Simulation summary

formula	theory	remark	result
Pnma PtGe(011) on P63mc BeO(10-10)	r2SCAN+rVV10 with HSE06 band edges	this method failed a lab check: a barrier's change between two metals on one substrate	ΦBn 5.25 eV; ΦBp 4.34 eV
interface of InAs with AlSb₀.₈₇₅As₀.₁₂₅, coherently strained to (110)-oriented InAs	HSE06 + spin-orbit coupling	-	conduction band lineup (AlSb0.875As0.125 measured from InAs) 1.35 eV; valence band lineup (InAs measured from AlSb0.875As0.125) -0.162 eV; computed energy gap of InAs 0.300 eV; computed energy gap of AlSb0.875As0.125 1.49 eV
TaO₂ (100) grown on cubic ZnS (111)A, lattice match 2	r2SCAN+rVV10	-	smallest cross-interface atomic separation 1.99 angstrom; interfacial dipole 0.0979 eV
TiN (100) grown on VB₂ (101̄2)	r2SCAN+rVV10	-	ideal work of separation 3.50 J/m2; smallest cross-interface atomic separation 1.97 angstrom; interfacial contact potential -1.05 eV
WO₃ (001) on SrSb₂O₆ (101̄2)	r2SCAN+rVV10 with HSE06 band edges	-	valence band lineup (WO₃ measured from SrSb₂O₆) -0.162 eV; conduction band lineup (WO₃ measured from SrSb₂O₆) -3.35 eV
interface of InSb₀.₁₂₅As₀.₈₇₅ with AlSb₀.₇₅As₀.₂₅, coherently strained to (001)-oriented GaSb	HSE06 + spin-orbit coupling	-	conduction band lineup (AlSb0.75As0.25 measured from InSb0.125As0.875) 1.20 eV; valence band lineup (InSb0.125As0.875 measured from AlSb0.75As0.25) 0.0473 eV; computed energy gap of InSb0.125As0.875 0.135 eV; computed energy gap of AlSb0.75As0.25 1.38 eV
vertical SnSe₂/TeO₂ heterostructure of monolayers	r2SCAN+rVV10	-	E_bind 13.6 meV/Å²; interlayer separation 3.14 angstrom; interfacial dipole 0.0521 eV
I41/amd TbPO4(110) on 4H SiC(10-10)	r2SCAN+rVV10 with HSE06 band edges	4f levels left out	valence band lineup (TbPO₄ measured from SiC) -3.53 eV; conduction band lineup (TbPO₄ measured from SiC) 1.24 eV